Calculated properties

formula	symmetry	theory	magnetic moment per atom [μB/atom]
CsCo2VS6	No. 8	r²SCAN	0.00
LuRh3CdIn	No. 156	GGA-PBE	0.00
MgPt2Be	No. 123	r²SCAN	0.00
Hg3Cd3Sb2Br6	P-3m1	r²SCAN+rVV10	0.00
gamma-molybdenum monocarbide	-	r²SCAN	0.00
Na2Ir(HF2)F4	No. 12	r²SCAN	0.00
V3SbS6	Cm	r²SCAN	0.00
K2Sr2N	No. 166	r²SCAN+rVV10	0.00